Calculated properties

According to DFT-r2SCAN, VWFe2 in No. 123 has an unscreened plasma energy of the conduction electrons of 4.41 eV, a lowest of the three principal unscreened plasma energies of 3.88 eV, a lowest plasmon energy of 17.32 eV, a localised surface plasmon Q factor (−ε_1/ε_2) for 633 nm light of 0.19, a solar-weighted absorptance of an optically thick sample of 40 % and a daylight transmittance of a 10 nm film of 24 %.